DFT results

According to DFT-HSE06, a (100) thin film of V4N3 (about 8 Å thick, with Nb for the outermost V) has a calculated Eg of 0.00 eV.